{"compound": "amorphous form of Ga₂O₃", "system": "Ga atom (with a share of the trapped electrons; neighbours O at 1.94, 1.96, 2.02 and 2.02 Å; nearest metal Ga at 2.42 Å; 3.49 Å from the defect) at an O vacancy holding one H (charge -1; as H on metal; the missing O was bonded to 3 Ga; nearest metals Ga at 1.9 Å, Ga at 2.0 Å, Ga at 2.2 Å, Ga at 3.0 Å and Ga at 3.2 Å)", "method": "LAK on r2SCAN geometries", "remark": "such values missed their lab check; a learned potential made the glass; metals trap two of the electrons", "⁷¹Ga NMR quadrupolar coupling parameter C_Q [MHz]": -17.0, "asymmetry parameter of the nuclear quadrupole interaction": 0.39}